Computed values

formula & theory & ideal work of separation (W$_{sep}$) [J/m2] & shortest nearest-neighbour distance across the interface [Å] & interface dipole barrier [eV] \\
\hline
GaSb(110) on top of DyNiSb(110), coincidence cell 2 & r2SCAN+rVV10 & 1.51 & 2.37 & 0.762 \\